At the PET-MAD-S 1.6+D3(BJ) (machine-learned potential) level, orthorhombic InN₃ScY (Pmmm) shows a shear modulus (VRH average) of 114.8 GPa, a VRH Young's modulus of 285.2 GPa, a ν_H of 0.242, a polycrystalline longitudinal elastic wave velocity v_l of 7.320 km s⁻¹, a transverse acoustic velocity v_T in polycrystalline form of 4.270 km s⁻¹ and an elastic-constant Debye temperature T_D of 603.1 K.
According to CHGNet 0.3.0 (machine-learned potential), orthorhombic HfO₄V (Pmn2₁) has a shear modulus (VRH average) of 29.63 GPa, a VRH Young's modulus of 83.06 GPa, a relative energy E_rel (reference: I-4m2 structure) of -4.25 meV atom⁻¹, a ν_H of 0.402, a polycrystalline longitudinal elastic wave velocity v_l of 5.373 km s⁻¹ and a transverse acoustic velocity v_T in polycrystalline form of 2.180 km s⁻¹.